First-principles data

At the DFT (r2SCAN) level, In2F3 in C2/m shows an electron effective mass m* of 0.65 m0.